AgCuSe$_3$ [C2/c, #15]
functional: DFT-r2SCAN
formation energy per atom: -0.02 eV per atom